Calculated properties

Formula	Case	Theory	Remark	Result
the gas-phase reaction La(dmp)3 → La(dmp)2 + dmp	dmp: 3-dimethylaminopropyl	ωB97M-V//PBE0-D3(BJ)	not checked against measurements; the functionals disagree widely	bond dissociation enthalpy at 298 K 337.2 kJ/mol; Gibbs energy of reaction at 298 K and 1 bar 269 kJ/mol; Gibbs energy of reaction at 500 K and 1 bar 221 kJ/mol; Gibbs energy of reaction at 700 K and 1 bar 173 kJ/mol
the gas-phase reaction FeCpI(CO)2 → FeCp(CO)2 + I	-	PBE0-D3(BJ)	-	bond dissociation enthalpy at 298 K 188.4 kJ/mol; reaction entropy at 298 K and 1 bar 143 J/(mol K)
gas-phase reaction Pd(MeCp)(allyl) → Pd(MeCp) + allyl	-	CCSD(T)//PBE0-D3(BJ)	not checked against measurements; the program warned about an electronic state	bond dissociation enthalpy at 298 K 331.6 kJ/mol
gas-phase reaction InHBr2 → InHBr + Br	-	ωB97M-V//PBE0-D3(BJ)	not checked against measurements	bond dissociation enthalpy at 298 K 326.6 kJ/mol; Gibbs energy of reaction at 298 K and 1 bar 287 kJ/mol; Gibbs energy of reaction at 500 K and 1 bar 259 kJ/mol; Gibbs energy of reaction at 700 K and 1 bar 231 kJ/mol
the gas-phase reaction ZrCp2Cl2 → ZrCpCl2 + Cp	-	r²SCAN-D4//PBE0-D3(BJ)	not checked against measurements	bond dissociation enthalpy at 298 K 349.2 kJ/mol
gas-phase reaction SiH3F → SiH2F + H	-	r²SCAN-D4//PBE0-D3(BJ)	-	bond dissociation enthalpy at 298 K 374.3 kJ/mol
gas-phase reaction HfI4 → HfI3 + I	-	ωB97M-V//PBE0-D3(BJ)	not checked against measurements	bond dissociation enthalpy at 298 K 336.5 kJ/mol; Gibbs energy of reaction at 298 K and 1 bar 292 kJ/mol; Gibbs energy of reaction at 500 K and 1 bar 260 kJ/mol; Gibbs energy of reaction at 700 K and 1 bar 228 kJ/mol
gas-phase reaction ZnCl(O2CH) → ZnCl + O2CH	-	ωB97M-V//PBE0-D3(BJ)	not checked against measurements	bond dissociation enthalpy at 298 K 431.9 kJ/mol; Gibbs energy of reaction at 298 K and 1 bar 383 kJ/mol; Gibbs energy of reaction at 500 K and 1 bar 348 kJ/mol; Gibbs energy of reaction at 700 K and 1 bar 313 kJ/mol
gas-phase reaction CoCl2(NCMe) → CoCl2 + MeCN	NCMe: acetonitrile	CCSD(T)//PBE0-D3(BJ)	-	bond dissociation enthalpy at 298 K 82.5 kJ/mol
gas-phase reaction TeMe(NEtMe) → TeMe + NEtMe	-	r²SCAN-D4//PBE0-D3(BJ)	not checked against measurements; spin-orbit coupling is treated only roughly	bond dissociation enthalpy at 298 K 145.8 kJ/mol
gas-phase reaction Ru(EtCp)Me(CO)2 → Ru(EtCp)(CO)2 + Me	-	ωB97M-V//PBE0-D3(BJ)	not checked against measurements	bond dissociation enthalpy at 298 K 233.2 kJ/mol; Gibbs energy of reaction at 298 K and 1 bar 183 kJ/mol; Gibbs energy of reaction at 500 K and 1 bar 149 kJ/mol; Gibbs energy of reaction at 700 K and 1 bar 115 kJ/mol
the gas-phase reaction Ag(hfac)(NMe3) → Ag(hfac) + NMe3	hfac: hexafluoroacetylacetonato	PBE0-D3(BJ)	not checked against measurements	bond dissociation enthalpy at 298 K 111.5 kJ/mol; reaction entropy at 298 K and 1 bar 157 J/(mol K)
gas-phase reaction Sn(SiCl3)Cl3 → SnCl3 + SiCl3	-	r²SCAN-D4//PBE0-D3(BJ)	-	bond dissociation enthalpy at 298 K 225.7 kJ/mol
the gas-phase reaction Ga(OH)3 → Ga(OH)2 + OH	-	PBE0-D3(BJ)	not checked against measurements	bond dissociation enthalpy at 298 K 408.4 kJ/mol; reaction entropy at 298 K and 1 bar 159 J/(mol K)
gas-phase reaction ZnCpMe → ZnCp + Me	-	ωB97M-V//PBE0-D3(BJ)	this method missed its lab check	bond dissociation enthalpy at 298 K 304.9 kJ/mol; Gibbs energy of reaction at 298 K and 1 bar 259 kJ/mol; Gibbs energy of reaction at 500 K and 1 bar 226 kJ/mol; Gibbs energy of reaction at 700 K and 1 bar 192 kJ/mol
gas-phase reaction CH3F → CH2F + H	-	PBE0-D3(BJ)	-	bond dissociation enthalpy at 298 K 405.8 kJ/mol; reaction entropy at 298 K and 1 bar 122 J/(mol K)
the gas-phase reaction ZnMe(nPr) → ZnMe + nPr	-	ωB97M-V//PBE0-D3(BJ)	this method missed its lab check	bond dissociation enthalpy at 298 K 285.8 kJ/mol; Gibbs energy of reaction at 298 K and 1 bar 237 kJ/mol; Gibbs energy of reaction at 500 K and 1 bar 203 kJ/mol; Gibbs energy of reaction at 700 K and 1 bar 168 kJ/mol
gas-phase reaction LaCl2(NH2) → LaCl2 + NH2	-	ωB97M-V//PBE0-D3(BJ)	not checked against measurements	bond dissociation enthalpy at 298 K 426.3 kJ/mol; Gibbs energy of reaction at 298 K and 1 bar 383 kJ/mol; Gibbs energy of reaction at 500 K and 1 bar 353 kJ/mol; Gibbs energy of reaction at 700 K and 1 bar 323 kJ/mol
gas-phase reaction WCl5(OiPr) → WCl5 + OiPr	-	ωB97M(2)//PBE0-D3(BJ)	not checked against measurements; spin-orbit coupling is treated only roughly	bond dissociation enthalpy at 298 K 294.3 kJ/mol
gas-phase reaction Se(iBu)Cl → SeCl + iBu	-	PBE0-D3(BJ)	-	bond dissociation enthalpy at 298 K 255.9 kJ/mol; reaction entropy at 298 K and 1 bar 171 J/(mol K)
the gas-phase reaction AsMe3 → AsMe2 + Me	-	CCSD(T)//PBE0-D3(BJ)	-	bond dissociation enthalpy at 298 K 271.3 kJ/mol
the gas-phase reaction Cr(vtms)(CO)5 → Cr(vtms)(CO)4 + CO	vtms: vinyltrimethylsilane	r²SCAN-D4//PBE0-D3(BJ)	this method missed its lab check	bond dissociation enthalpy at 298 K 138.9 kJ/mol
gas-phase reaction TiCp(OEt)3 → TiCp(OEt)2 + OEt	-	r²SCAN-D4//PBE0-D3(BJ)	not checked against measurements	bond dissociation enthalpy at 298 K 355.7 kJ/mol
gas-phase reaction Zr(NMe2)4(OMe2) → Zr(NMe2)4 + Me2O	-	PBE0-D3(BJ)	not checked against measurements	bond dissociation enthalpy at 298 K 37.7 kJ/mol; reaction entropy at 298 K and 1 bar 176 J/(mol K)
gas-phase reaction Al(NMe2)2(OiPr) → Al(NMe2)(OiPr) + NMe2	-	PBE0-D3(BJ)	not checked against measurements	bond dissociation enthalpy at 298 K 358.9 kJ/mol; reaction entropy at 298 K and 1 bar 197 J/(mol K)
the gas-phase reaction HfF2Cl2 → HfFCl2 + F	-	r²SCAN-D4//PBE0-D3(BJ)	not checked against measurements	bond dissociation enthalpy at 298 K 660.5 kJ/mol
gas-phase reaction Ti(OMe)4(SMe2) → Ti(OMe)4 + Me2S	-	ωB97M-V//PBE0-D3(BJ)	not checked against measurements	bond dissociation enthalpy at 298 K 31.9 kJ/mol; Gibbs energy of reaction at 298 K and 1 bar -19 kJ/mol; Gibbs energy of reaction at 500 K and 1 bar -52 kJ/mol; Gibbs energy of reaction at 700 K and 1 bar -85 kJ/mol
gas-phase reaction SeH(NEt2) → SeH + NEt2	-	r²SCAN-D4//PBE0-D3(BJ)	not checked against measurements	bond dissociation enthalpy at 298 K 178.0 kJ/mol
gas-phase reaction Sr(C5Me5)2 → Sr(C5Me5) + C5Me5	-	PBE0-D3(BJ)	not checked against measurements	bond dissociation enthalpy at 298 K 312.7 kJ/mol; reaction entropy at 298 K and 1 bar 191 J/(mol K)
gas-phase reaction YCp3(C2H4) → YCp3 + C2H4	-	ωB97M(2)//PBE0-D3(BJ)	not checked against measurements	bond dissociation enthalpy at 298 K 18.1 kJ/mol
gas-phase reaction Si(OMe)3(SH) → Si(OMe)3 + SH	-	ωB97M-V//PBE0-D3(BJ)	not checked against measurements	bond dissociation enthalpy at 298 K 415.3 kJ/mol; Gibbs energy of reaction at 298 K and 1 bar 369 kJ/mol; Gibbs energy of reaction at 500 K and 1 bar 338 kJ/mol; Gibbs energy of reaction at 700 K and 1 bar 307 kJ/mol
the gas-phase reaction SnH3(CF3) → SnH2(CF3) + H	-	PBE0-D3(BJ)	-	bond dissociation enthalpy at 298 K 306.8 kJ/mol; reaction entropy at 298 K and 1 bar 126 J/(mol K)